Calculated properties

r2SCAN gives AuPt$_3$Ni$_2$ (P4/mmm) an on-site magnetic moment m_Ni of 1.05 Bohr magnetons.